Simulation summary

PtPdNi2 (space group Cm) (spins ferromagnetic) was studied in GGA-PBEsol, where its N(E) within ~0.2 eV of E_F equals 1.460 states/eV per atom, its mean magnitude of the group velocity on the Fermi surface equals 2.420 10⁵ m/s, its degree of spin polarisation around E_F equals -69.74 % and its maximum spin magnetic moment on a single atom equals 0.862 μ_B. LiAg2Ge (space group Fm-3m) was studied in GGA-PBEsol, where its N(E) within ~0.2 eV of E_F equals 0.240 states/eV per atom, its mean magnitude of the group velocity on the Fermi surface equals 10.50 10⁵ m/s, its shear modulus (VRH average) equals 27.12 GPa, its E_VRH equals 73.15 GPa, its C11 equals 92.07 GPa and its C12 equals 74.91 GPa. Pt3PdGeSi3 (space group Pm) was studied in optB88-vdW, where its N(E) within ~0.2 eV of E_F equals 0.266 states/eV per atom. Within r²SCAN+SOC, Si5CGe4 (space group R3m) (under biaxial strain of +3% in the (0001) plane, other dimensions fixed) is found to have a N(E) within ~0.2 eV of E_F of 0.060 states/eV per atom.